Calculated properties

Compound; Symmetry; Theory; E_f [eV atom⁻¹]
Ti6Mn9Ga2Si; P-3m1; DFT-r2SCAN; -0.3
MoFeBe; Imma; DFT-r2SCAN; -0.1
CaTiP2O6; P1; r2SCAN+U; -2.7
WNF; P21/c; DFT-r2SCAN; -1.5
La2ZrO5; Pnma; DFT-r2SCAN; -3.7
Mn3Co3Ga2; Pmmm; DFT-r2SCAN; -0.2
V5Ru2Pt3; P2/m; DFT-r2SCAN; -0.5
Rb3TlAt4; R-3m; r2SCAN+rVV10; -1.3
Rh2FeAl; P4/mmm; DFT-r2SCAN; -0.7
TaFe2As3; P63/mmc; r2SCAN+rVV10; -0.2
GeS3; C2221; r2SCAN+rVV10; -0.3
IrTaNbO7; Cc; r2SCAN+rVV10; -2.4